Simulation summary

## interstitially incorporated Ir in amorphous MgSiO₃, q = +2, midgap Fermi level, mean over the most stable site in each supercell
r2SCAN+rVV10 on r2SCAN geometries results
remark: not checked against measurements; a learned potential made the glass
heat of solution relative to bulk Ir: 5.12 eV
solution energy referenced to the isolated Ir atom: -2.46 eV

## amorphous phase of In-Ga-Zn-O with 2:3:1 cation stoichiometry, O atom (bonded to 2 Ga and 1 Zn; 3.45 Å from the defect) at interstitial H (charge +1; as a hydroxyl; nearest metals Ga at 2.6 Å, In at 2.7 Å, In at 2.7 Å, Zn at 3.2 Å and Ga at 3.2 Å)
HSE06 on r2SCAN geometries results
remark: such values missed their lab check; a learned potential made the glass; includes a lasting rearrangement of the glass
¹⁷O QCC (C_Q): 5.95 MHz

## ordered Hf₀.₅Zr₀.₅O₂ (space group Pc), nearest-neighbor Ti_Hf–Mg_Hf pair, alloy with ordered site occupancies, energetically preferred defect structure taken separately for each charge
DD-r2SCAN results
remark: not checked against measurements
defect relaxation volume in charge state -2 at EF = E_VBM: -0.9 Å³
defect relaxation volume in charge state -2 at EF = E_CBM: -5.2 Å³
sensitivity of the defect formation energy to biaxial tensile strain in the (001) plane, charge state -2, electron chemical potential at the VBM: 42 meV/%
strain sensitivity of the charged-state formation energy at the VBM, q = -2, uniaxial tensile stress along [100], signed per unit tensile strain: 34 meV/%

## amorphous phase of In-Ga-Zn-O with 2:1:3 cation stoichiometry, In atom (with a share of the trapped electrons; neighbours O at 2.11, 2.19, 2.26 and 2.57 Å; nearest metal Zn at 2.57 Å; 1.8 Å from the defect) at an O vacancy holding one H (charge -1; as H on metal; the missing O was bonded to 1 In and 2 Zn; nearest metals Zn at 1.2 Å, In at 1.8 Å, Zn at 2.0 Å, Zn at 3.2 Å and Zn at 3.3 Å)
r²SCAN results
remark: a learned potential made the glass; it may ionize in a larger cell; metals trap two of the electrons, and in HSE06 such forms are almost never as stable as charge +1
sphere-projected s population difference for the same atom (defective minus defect-free): 0.17

## C-substituted InAlP₂ (P-4m2, 12.5% of the Al sublattice, dopant concentration 1.4×10²¹ cm⁻³), ordered alloy, periodic neutral dopants, undoped r2SCAN lattice, site symmetry m, no SOC
HSE06 on r2SCAN geometries results
remark: not checked against measurements
computed host bandgap before doping: 2.265 eV

## Rh(111) (clean surface), N atom (bonded to 3 C and Al) of intact adsorbed AlH3(NMe3), coverage 1.01 × 10¹⁴ cm⁻²
r2SCAN ΔSCF on r2SCAN+rVV10 geometries results
remark: not checked against measurements; partly dissociated, with a bond stretched by over 18%; the hole is probably overscreened in this small cell
core-level N 1s binding-energy shift (relative to N bonded to 3 C and Al in gaseous AlH3(NMe3), after adding the adsorbate-free surface's work function): 0.82 eV
final-state (screening) part of the N 1s shift (relative to N bonded to 3 C and Al in gaseous AlH3(NMe3), after adding the adsorbate-free surface's work function): -1.66 eV

## OH-terminated α-cristobalite SiO₂(101) with 4.9 single Si-OH groups per nm², band of the Hf-O stretch of O bonded to Hf and La (mixed with the motion of the slab's own bonds; one mode per cell) at the reacting site after the step La-O-H* + Hf(NMe2)4 → La-O-Hf(NMe2)3* + HNMe2 (earlier: LaCp3 binds at O-H and loses Cp as CpH, then H2O replaces the grafted group's Cp with OH, releasing CpH (twice)), cell area 1.6 nm²
PBEsol results
remark: not checked against measurements; another conformer than in r2SCAN+rVV10; other bonds also changed, which the equation doesn't show; the product may have lower forms; less sure, as it couples to atoms that were held; rough, from few k-points
in-plane infrared intensity Ix + Iy per cell: 46 km/mol

## cobalt metal (space group P6₃/mmc), [0001] step on the (10-10) surface, (6-1-50) vicinal slab, no reconstruction, step height 1 layer, terrace width 13.5 Å, short first interlayer spacing on the terrace, lowest-energy step-edge termination (PBEsol), minimum coordination number 7 at Co
PBEsol results
relaxation-induced lowering of the step energy E_step per repeat unit along the edge: 57 meV
total coordination deficit per step period relative to the terraces (r_cut = 2.92 Å): 3
period along the step edge: 3.96 Å
ledge height: 2.13 Å

## Rh_5 on hydroxylated m-HfO₂(-111) (2.3 terminal and 2.3 bridging OH groups per nm²), lowest total energy among the structures sampled, no cluster-surface reaction
r2SCAN+rVV10 results
remark: this method missed its lab check; rests on an intact structure that is metastable against reacting with the surface
E_frag (3 + 2 atoms, fragments adsorbed): 2.19 eV

## 4H-SiC (space group P63mc), C on Si's site next to Ti on Si's site, 4H polytype, charge -1, spin 1/2, on the quasi-cubic site of Si and the quasi-cubic site of Si, about C1 symmetry, nucleus: Si with 4 C at 1.83 to 1.90 Å, 3.15 Å from the atom with the most spin
r2SCAN on HSE06 geometries results
remark: rough, as it's sensitive to the k-mesh; the isotropic part lacks core polarization
²⁹Si isotropic hyperfine coupling constant: -42.2 MHz
²⁹Si anisotropic HFCC A_aniso (A∥ = A_iso + 2A_aniso): -1.13 MHz

## adsorbate-free InN(11-20), reaction Ga(CH3)3(g) → Ga(CH3)2* + CH3* (dissociative adsorption; Ga(CH3)2 goes to the N atom and CH3 to the In atom) at two bonded surface atoms (bare In and bare N), 1.40 nm² surface cell
r2SCAN+rVV10 results
Ga–N distance for the bond formed in the reaction, in the product: 1.88 Å
C–In distance for the bond formed in the reaction, in the product: 2.17 Å

## boron nitride, boron recoil atom, h-BN structure, bonded to 3 N, 192-atom cell, 0 K, r2SCAN+rVV10 lattice parameters, PKA direction [-0.46 -0.54 1 -0.4] in four-index notation, 46° off-bond, 1.0 Å impact parameter on the N atom 1.0 Å ahead, individual trajectory, recoil energy 24.8 eV
r2SCAN molecular dynamics results
PE at 23.2 fs, referenced to the perfect lattice: 19.82 eV
PE at 35.21 fs, referenced to the perfect lattice: 19.43 eV
PE at 51.33 fs, referenced to the perfect lattice: 19.16 eV
PE at 77 fs, referenced to the perfect lattice: 18.51 eV
PE at 116.49 fs, referenced to the perfect lattice: 17.77 eV
PE at 173.3 fs, referenced to the perfect lattice: 16.85 eV